Calculated properties

gas-phase reaction SiCl3(OtBu) → SiCl3 + OtBu
functional: ωB97M(2)//PBE0-D3(BJ)
remark: not checked against measurements
bond-breaking enthalpy at 298 K: 501.3 kJ mol⁻¹

gas-phase reaction Hf(CH2tBu)(NMe2)3 → Hf(NMe2)3 + CH2tBu
functional: PBE0-D3(BJ)
remark: not checked against measurements
bond-breaking enthalpy at 298 K: 306.6 kJ mol⁻¹
reaction entropy at 298 K and 1 bar: 203 J/(mol K)